Simulation summary

HfTaGa (P4/nmm, No. 129); TM; mean density of states in a window of roughly ±0.2 eV centred on EF 0.733 states/eV per atom
Sr3AsBi (Pmmn); GW (G₀W₀@r2SCAN); calculated smallest valence-to-conduction band gap at the same k-point 1.421 eV
Ti3Ru2Cu (P4/mmm, No. 123); DFT (LDA); mean density of states in a window of roughly ±0.2 eV centred on EF 0.729 states/eV per atom
Mg3BN3 (P63/mmc, No. 194), -0.8% (10-10) biaxial strain; DFT-PBEsol (remark: without LO-TO splitting); highest optical phonon frequency at Γ 1819 1/cm
SnSi7 (P-4m2, No. 115); DFT-HSE06; calculated energy gap 0.9 eV
RhCuTe4 (P2/m), +1.6% uniaxial strain along [100]; rev-vdW-DF2; calculated energy gap 0.0 eV
AlCoF6 (R-3); HLE17; mean density of states in a window of roughly ±0.2 eV centred on EF 0.620 states/eV per atom; degree of spin polarisation around EF -100 %; highest spin magnetic moment among all atomic sites 3.121 μB
V2Ir3Sn (P4/mmm, No. 123); DFT-PBEsol (remark: without LO-TO splitting); highest optical phonon frequency at Γ 309 1/cm
Ag3Tl2BiO6 (C2/m, No. 12), +1.6% (100) biaxial strain; mBJ; calculated smallest valence-to-conduction band gap at the same k-point 1.933 eV
Nb3WB4 (Cm, No. 8); DFT-HSE06; calculated energy gap 0.0 eV
InPS3Se (P1, No. 1), [001] axis strained uniaxially by -3%; DFT-r2SCAN; maximum distance from S to its first-shell neighbors 2.051 Å; mean transverse strain ε_trans 0.940 %
GeSe2 (R-3m, No. 166); rVV10 (remark: without LO-TO splitting); highest optical phonon frequency at Γ 245 1/cm
NaPtO6I (P312, No. 149); GW (G₀W₀@PBEsol); calculated energy gap 3.7 eV
InAl6N7 (R3m, No. 160); DFT-HSE06; calculated smallest valence-to-conduction band gap at the same k-point 2.530 eV
B7P2As3Sb2 (R3m); DFT-PBEsol (remark: without LO-TO splitting); highest optical phonon frequency at Γ 779 1/cm
ScBiSe3 (P21/m); DFT-r2SCAN (remark: without LO-TO splitting); highest optical phonon frequency at Γ 273 1/cm
Ba2CaSbBr2Cl (P4/mmm); PET-OMAD-S (machine-learned potential); atomic volume 39 Å3/atom
SbGaO2S (P4mm, No. 99); vdW-DF2 (remark: without LO-TO splitting); highest optical phonon frequency at Γ 462 1/cm
NaYSeTe (R3m); PET-MAD-S 1.6 (machine-learned potential); GH 22.63 GPa; VRH Young's modulus 55.59 GPa; elastic stiffness coefficient c11 75.33 GPa; elastic stiffness coefficient c12 18.87 GPa; elastic stiffness coefficient c13 18.48 GPa; elastic stiffness coefficient c33 49.89 GPa
PtPdSe4 (C2/m, No. 12), -1.5% (100) biaxial strain; r2SCAN+D3(BJ); maximum distance from Pt to its first-shell neighbors 2.506 Å; relative change in the (100) interplanar spacing 2.732 %
Ga3AlAs2N2 (P3m1, No. 156); DFT-r2SCAN; mean density of states in a window of roughly ±0.2 eV centred on EF 0.068 states/eV per atom
Cu2IrAg (P4/mmm, No. 123); DFT-r2SCAN; mean density of states in a window of roughly ±0.2 eV centred on EF 0.560 states/eV per atom
MgSnN2 (I-42d, No. 122); DFT-PBEsol (remark: without LO-TO splitting); highest optical phonon frequency at Γ 640 1/cm
LaPdAsF (P4/nmm, No. 129); DFT-PBEsol (remark: without LO-TO splitting); highest optical phonon frequency at Γ 250 1/cm
Al3InO4Cl4 (Fmm2, No. 42); r2SCAN+D4 (remark: doubtful: it includes the strain energy of another functional's geometry); alloy formation enthalpy from the Pmmn parent compounds InOCl and AlOCl 41.71 meV/atom
Ti4Pt4In2BiSb (I-4), +4.5% uniaxial strain along [110], other dimensions held; DFT-PBEsol (remark: without LO-TO splitting); highest optical phonon frequency at Γ 241 1/cm
NbCuAl (P4/nmm, No. 129); MACE-MPA-0 (machine-learned potential); GH 31.86 GPa; VRH Young's modulus 87.71 GPa; elastic stiffness coefficient c11 138.9 GPa; elastic stiffness coefficient c12 127.1 GPa; elastic stiffness coefficient c13 77.59 GPa; elastic stiffness coefficient c33 224.4 GPa
chalcopyrite AgGaTe2; DD-r2SCANH; calculated energy gap 1.3 eV; vs experimental value: band gap 1.32 eV (chalcopyrite, 298 K, direct)
AuF2 (Cmce, No. 64), +2% [001] uniaxial strain, lateral dimensions fixed; rVV10 (remark: without LO-TO splitting); highest optical phonon frequency at Γ 449 1/cm
Si2GeSn (Cm, No. 8), [010] axis strained uniaxially by -0.5%; DFT-r2SCAN; lattice constant a 14.74 Å; b-axis lattice constant 4.061 Å; lattice constant c 6.708 Å; ρ 4.120 g cm⁻³; mean nearest-neighbour distance 2.442 Å; shortest Si nearest-neighbour distance 2.365 Å
Ti2MoCu (Fm-3m, No. 225); LAK; E_form -0.1 eV per atom
Al3PAs2 (Imm2, No. 44); DFT-PBEsol; bulk elastic modulus 77 GPa